Task: estimate the DFT (r2SCAN) result for ZnRh2Se4 (C2/m).
Answer: average Zn-site bond length (8 nearest neighbors) 2.685 angstrom